First-principles data

r2SCAN run on rhombohedral Zr3C (#166) finished: energy below which phonons contribute half of the electrical resistivity at 77 K = 11 meV
r2SCAN run on hexagonal Ni3In2Sn (#191) finished: energy below which phonons contribute half of the electrical resistivity at 77 K = 15 meV
r2SCAN run on cubic Laves phase YRh2 finished: energy below which phonons contribute half of the electrical resistivity at 77 K = 14 meV
PBEsol + spin-orbit coupling run on B2 W0.5Mo0.5 finished: energy below which phonons contribute half of the electrical resistivity at 77 K = 20 meV
r2SCAN run on hexagonal YRu3B2 (#191) finished: energy below which phonons contribute half of the electrical resistivity at 77 K = 11 meV
r2SCAN run on L12 ScPt3 finished: energy below which phonons contribute half of the electrical resistivity at 77 K = 13 meV
r2SCAN run on hexagonal YMgIn (#189) finished: energy below which phonons contribute half of the electrical resistivity at 77 K = 14 meV
r2SCAN run on LaCoGe3 (I4mm) finished: energy below which phonons contribute half of the electrical resistivity at 77 K = 15 meV
r2SCAN run on orthorhombic AuSn (#62) finished: energy below which phonons contribute half of the electrical resistivity at 77 K = 6.5 meV
PBEsol + spin-orbit coupling run on orthorhombic La2Rh2Au (#65) finished: energy below which phonons contribute half of the electrical resistivity at 77 K = 7.7 meV
PBEsol + spin-orbit coupling run on hexagonal CaGaSn (#194) finished: energy below which phonons contribute half of the electrical resistivity at 77 K = 9.6 meV
r2SCAN run on rhombohedral Pd3S8 (#148) finished: energy below which phonons contribute half of the electrical resistivity at 77 K = 14 meV
r2SCAN run on tetragonal Pd2Si (#139) finished: energy below which phonons contribute half of the electrical resistivity at 77 K = 12 meV
r2SCAN run on L12 ScAl3 finished: energy below which phonons contribute half of the electrical resistivity at 77 K = 26 meV
PBEsol + spin-orbit coupling run on tetragonal Sr2PdAu3Al4 (#115) finished: energy below which phonons contribute half of the electrical resistivity at 77 K = 6.9 meV
r2SCAN run on orthorhombic PrNiGa (#62) finished: energy below which phonons contribute half of the electrical resistivity at 77 K = 10 meV